Pb2HfSnO6 (P4/mmm)
functional: GGA-PBEsol
mean atomic volume: 13.7 Å^3/atom